Experiment gives unstrained Sb2Se3 (Pnma) a smallest direct gap of 1.22 eV. According to r2SCAN+D3(BJ), Sb2Se3 (antimony selenide) (P-1) (lattice fixed to that of Sb2S3) has a theoretical direct gap Eg,dir of 1.123 eV. At the HSE06 level, ScAlO3 (scandium aluminate) (P21/m) (-3% (100) biaxial strain) shows a theoretical direct gap Eg,dir of 6.840 eV.